Calculated properties

Compound  Case  Functional  Remark  Result
gaseous OsF4  name: osmium tetrafluoride  CCSD(T)//ωB97X-D3(BJ)  not checked against measurements; a ground state's spin is unsure  adiabatic ionization energy (AIE) 11.36 eV; vertical electron affinity 3.93 eV; electron affinity (adiabatic) 4.05 eV
gaseous IrCl(PF3)  name: chloro(trifluorophosphine)iridium  r2SCAN-D4//ωB97X-D3(BJ)  not checked against measurements  adiabatic ionization energy (AIE) 8.67 eV; vertical electron affinity 3.03 eV; electron affinity (adiabatic) 3.34 eV; anion vertical electron detachment energy (VEDE) 3.56 eV
gaseous PtO3  name: platinum trioxide  PBE0-D3(BJ)//ωB97X-D3(BJ)  the double hybrid and the other functionals disagree  adiabatic ionization energy (AIE) 10.93 eV
gaseous ReO2H  name: hydridodioxorhenium  ωB97M-V//ωB97X-D3(BJ)  not checked against measurements; a ground state's spin is unsure  adiabatic ionization energy (AIE) 9.49 eV; vertical electron affinity 2.51 eV; electron affinity (adiabatic) 2.59 eV
gaseous BF2(SMe2)  name: (dimethyl sulfide)difluoroboron  ωB97M-V//ωB97X-D3(BJ)  not checked against measurements  adiabatic ionization energy (AIE) 5.11 eV
gaseous RhF2(OH)  name: difluoro(hydroxo)rhodium  B2GP-PLYP-D3(BJ)//ωB97X-D3(BJ)  not checked against measurements; a ground state's spin is unsure  adiabatic ionization energy (AIE) 10.44 eV
gaseous C7F7 (SMILES F[C](F)c1c(F)c(F)c(F)c(F)c1F)  -  ωB97M-V//ωB97X-D3(BJ)  not checked against measurements  adiabatic ionization energy (AIE) 7.50 eV
gaseous Ga(NH2)3  name: triamidogallium  ωB97M-V//ωB97X-D3(BJ)  not checked against measurements  adiabatic ionization energy (AIE) 8.80 eV
gaseous SiCl(NMe3)  name: chloro(trimethylamine)silicon  ωB97M-V//ωB97X-D3(BJ)  not checked against measurements  adiabatic ionization energy (AIE) 5.67 eV
gaseous MePO3H2  name: methylphosphonic acid  ωB97M-V//ωB97X-D3(BJ)  not checked against measurements  adiabatic ionization energy (AIE) 10.12 eV
gaseous CH3CBrCH3  -  ωB97M-V//ωB97X-D3(BJ)  not checked against measurements  adiabatic ionization energy (AIE) 7.11 eV
gaseous GaMeF2  name: difluoro(methyl)gallium  r2SCAN-D4//ωB97X-D3(BJ)  not checked against measurements  adiabatic ionization energy (AIE) 10.85 eV; electron affinity (adiabatic) 0.93 eV; anion vertical electron detachment energy (VEDE) 2.01 eV
gaseous CuCl  name: copper monochloride  ωB97M-V//ωB97X-D3(BJ)  not checked against measurements  adiabatic ionization energy (AIE) 10.04 eV; vertical electron affinity 1.23 eV; electron affinity (adiabatic) 1.28 eV; anion vertical electron detachment energy (VEDE) 1.40 eV
gaseous H3PO4  name: phosphoric acid  ωB97M-V//ωB97X-D3(BJ)  not checked against measurements  adiabatic ionization energy (AIE) 10.46 eV
gaseous CoF(NH2)  name: amidofluorocobalt  ωB97M-V//ωB97X-D3(BJ)  not checked against measurements; a ground state's spin is unsure  adiabatic ionization energy (AIE) 9.27 eV
gaseous RuBr2(CO)  name: dibromo(carbonyl)ruthenium  r2SCAN-D4//ωB97X-D3(BJ)  not checked against measurements; a ground state's spin is unsure  adiabatic ionization energy (AIE) 8.80 eV
gaseous TiCl2(NHMe)  name: dichloro(methylamido)titanium  ωB97M-V//ωB97X-D3(BJ)  not checked against measurements  adiabatic ionization energy (AIE) 7.97 eV
gaseous NiF3  name: nickel trifluoride  B2GP-PLYP-D3(BJ)//ωB97X-D3(BJ)  not checked against measurements; an electronic state is unsure; a ground state's spin is unsure  adiabatic ionization energy (AIE) 13.70 eV
gaseous Ir(OAc)  name: (acetato)iridium  CCSD(T)//ωB97X-D3(BJ)  not checked against measurements; a ground state's spin is unsure  adiabatic ionization energy (AIE) 7.65 eV; vertical electron affinity 1.37 eV
gaseous MoCl(CO)4  name: tetracarbonylchloromolybdenum  ωB97M-V//ωB97X-D3(BJ)  not checked against measurements; a ground state's spin is unsure  adiabatic ionization energy (AIE) 7.94 eV
gaseous Si(OMe)(OtBu)  name: (tert-butoxo)(methoxo)silicon  ωB97M-V//ωB97X-D3(BJ)  not checked against measurements  adiabatic ionization energy (AIE) 8.26 eV
gaseous BClBr2  name: dibromochloroborane  r2SCAN-D4//ωB97X-D3(BJ)  -  adiabatic ionization energy (AIE) 10.21 eV
gaseous RuS3  name: ruthenium trisulfide  PBE0-D3(BJ)//ωB97X-D3(BJ)  not checked against measurements; the double hybrid and the other functionals disagree  adiabatic ionisation potential (AIP) for forming the rearranged cation 8.13 eV; electron affinity (adiabatic) 3.13 eV; anion vertical electron detachment energy (VEDE) 3.15 eV
gaseous GaMe2I  name: iododimethylgallium  PBE0-D3(BJ)//ωB97X-D3(BJ)  not checked against measurements  adiabatic ionization energy (AIE) 8.70 eV; electron affinity (adiabatic) 0.66 eV
gaseous CH3CCl3  name: 1,1,1-trichloroethane  r2SCAN-D4//ωB97X-D3(BJ)  not checked against measurements  adiabatic ionization potential (cation consists of loosely bound fragments) 10.45 eV; adiabatic electron affinity (optimised anion fragmented but still loosely held together) 1.09 eV; vertical detachment energy of the anion (weakly bound fragments) 3.53 eV
gaseous Ir(CO)(CNMe)  name: carbonyl(methyl isocyanide)iridium  ωB97M-V//ωB97X-D3(BJ)  not checked against measurements; a ground state's spin is unsure; the ion may have a lower form  adiabatic ionization energy (AIE) 7.51 eV
gaseous CHF2Br  name: bromodifluoromethane  r2SCAN-D4//ωB97X-D3(BJ)  -  adiabatic ionization energy (AIE) 10.82 eV
gaseous WFCl  name: chlorofluorotungsten  CCSD(T)//ωB97X-D3(BJ)  not checked against measurements; a ground state's spin is unsure  adiabatic ionization energy (AIE) 8.27 eV; vertical electron affinity 1.24 eV; electron affinity (adiabatic) 1.65 eV; anion vertical electron detachment energy (VEDE) 1.97 eV
gaseous GeCl2(dmp)  name: dichloro(3-dimethylaminopropyl)germanium  ωB97M-V//ωB97X-D3(BJ)  not checked against measurements  adiabatic ionization energy (AIE) 5.33 eV
gaseous MoHF4  name: tetrafluorohydridomolybdenum  r2SCAN-D4//ωB97X-D3(BJ)  not checked against measurements; lacks the spin-orbit correction  adiabatic ionisation potential (AIP) for forming the rearranged cation 9.58 eV
gaseous CH3CHNHC(CH3)NCH(CH3)2  -  ωB97M-V//ωB97X-D3(BJ)  not checked against measurements  adiabatic ionization energy (AIE) 5.48 eV
gaseous Pt  name: platinum atom  ωB97M-V//ωB97X-D3(BJ)  not checked against measurements; a ground state's spin is unsure  adiabatic ionization energy (AIE) 8.66 eV